| compound | symmetry | system | theory | result |
|---|---|---|---|---|
| beta′-Mg9Si5 | - | (11-23)-oriented surface, outermost layer Si, subsurface Mg2Si3, Si and Mg | DFT (r2SCAN) | out-of-plane displacement of outer silicon atoms (positive away from the slab centre) -0.36 Å |
| A15 IrMo3 | - | (110)-oriented surface, outermost layer half a layer of Mo, subsurface Mo and Ir | DFT (r2SCAN) | out-of-plane displacement of outer molybdenum atoms (positive away from the slab centre) -0.26 Å |
| Mg-In compound Mg5In3 | Fmmm, orthorhombic | (001)-oriented surface, outermost layer half a layer of MgIn, subsurface 2 Mg | DFT (r2SCAN) | out-of-plane displacement of outer magnesium atoms (positive away from the slab centre) -0.14 Å; out-of-plane displacement of outer indium atoms (positive away from the slab centre) -0.23 Å |
| MgBeO2 (magnesium beryllium oxide) | Pna21, orthorhombic | (010)-oriented surface, outermost layer O, subsurface MgBe | DFT (r2SCAN) | out-of-plane displacement of outer oxygen atoms (positive away from the slab centre) -0.07 Å |
| Ba2P7Br | P21/m | (001) surface, ending in P over P and Ba | r2SCAN+rVV10 | out-of-plane displacement of outer phosphorus atoms (positive away from the slab centre) 0.05 Å |
| NaCl-type strontium telluride | - | (210)-oriented surface, outermost layer SrTe, subsurface SrTe | r2SCAN+rVV10 | out-of-plane displacement of outer strontium atoms (positive away from the slab centre) -0.16 Å; out-of-plane displacement of outer tellurium atoms (positive away from the slab centre) 0.08 Å |
| Ca4Nb2O9 (calcium niobium oxide) | P21/c, monoclinic | (10-1)-oriented surface, outermost layer O, subsurface CaO2 | DFT (r2SCAN) | out-of-plane displacement of outer oxygen atoms (positive away from the slab centre) 0.41 Å |
| dhcp La | P63/mmc | (10-12) surface, ending in La over 2 La | DFT (r2SCAN) | out-of-plane displacement of outer lanthanum atoms (positive away from the slab centre) -0.08 Å |
| α-NaFeO2-type BiKSe2 | - | (10-11)-oriented surface, outermost layer half a layer of K, subsurface Se | r2SCAN+rVV10 | out-of-plane displacement of outer potassium atoms (positive away from the slab centre) -0.09 Å |
| Cu3Sn | I4/mmm | (112) surface, ending in Cu3Sn over Cu3Sn | DFT (r2SCAN) | out-of-plane displacement of outer copper atoms (positive away from the slab centre) -0.08 Å; out-of-plane displacement of outer tin atoms (positive away from the slab centre) 0.27 Å |
| Ba-Pd compound BaPd5 | P6/mmm, hexagonal | (10-10)-oriented surface, outermost layer half a layer of BaPd, subsurface Pd | DFT (r2SCAN) | out-of-plane displacement of outer barium atoms (positive away from the slab centre) -0.32 Å; out-of-plane displacement of outer palladium atoms (positive away from the slab centre) -0.18 Å |
| La-Sn compound LaSn | Cmcm, orthorhombic | (010)-oriented surface, outermost layer La, subsurface Sn | DFT (r2SCAN) | out-of-plane displacement of outer lanthanum atoms (positive away from the slab centre) -0.12 Å |
| Ca-Sc-Rh compound CaSc3Rh4 | R-3m, rhombohedral | (10-11)-oriented surface, outermost layer half a layer of Ca, subsurface Rh | DFT (r2SCAN) | out-of-plane displacement of outer calcium atoms (positive away from the slab centre) 0.28 Å |
| CrWO4 (chromium tungsten oxide) | Cmmm, orthorhombic | (111)-oriented surface, outermost layer 2 O, subsurface CrW | r2SCAN+U | out-of-plane displacement of outer oxygen atoms (positive away from the slab centre) -0.05 Å |
| antifluorite magnesium germanide | - | (110)-oriented surface, outermost layer half a layer of Mg2Ge, subsurface Mg2Ge | DFT (r2SCAN) | out-of-plane displacement of outer magnesium atoms (positive away from the slab centre) -0.12 Å; out-of-plane displacement of outer germanium atoms (positive away from the slab centre) 0.04 Å |
| Mg4In2N | I41/amd | (001) surface, ending in In over Mg | DFT (r2SCAN) | out-of-plane displacement of outer indium atoms (positive away from the slab centre) 0.03 Å |
| C15 GdMg2 | - | (110)-oriented surface, outermost layer half a layer of Mg, subsurface GdMg | DFT (r2SCAN) | out-of-plane displacement of outer magnesium atoms (positive away from the slab centre) -0.15 Å |
| Pt2PdAl | Fmmm | (010) surface, ending in half a plane of Pt over Pt | DFT (r2SCAN) | out-of-plane displacement of outer platinum atoms (positive away from the slab centre) -0.29 Å |
| Ag2SiS3 | P21/c | (001) surface, ending in half a plane of Ag over 2 S, Ag, S, 2 Si, S, Ag, 2 S, 2 Ag and 2 S | DFT (r2SCAN) | out-of-plane displacement of outer silver atoms (positive away from the slab centre) -0.87 Å |
| MnB4 | Pnnm | (101) surface, ending in B over B and Mn | DFT (r2SCAN) | out-of-plane displacement of outer boron atoms (positive away from the slab centre) -0.09 Å |
| Mg3In | P63/mmc | (10-10) surface, ending in 2 Mg over MgIn | DFT (r2SCAN) | out-of-plane displacement of outer magnesium atoms (positive away from the slab centre) -0.01 Å |
| Y-Ir-Al compound Y2Ir3Al | R-3m, rhombohedral | (10-11)-oriented surface, outermost layer half a layer of Ir, subsurface Y | DFT (r2SCAN) | out-of-plane displacement of outer iridium atoms (positive away from the slab centre) -0.18 Å |
| Nb3P | P42/n | (100) surface, ending in Nb over P | DFT (r2SCAN) | out-of-plane displacement of outer niobium atoms (positive away from the slab centre) -0.43 Å |
| ordered BeSnAs1.5P0.5 | C2, monoclinic | (100)-oriented surface, outermost layer half a layer of As, subsurface BeSn | DFT (r2SCAN) | out-of-plane displacement of outer arsenic atoms (positive away from the slab centre) 0.02 Å |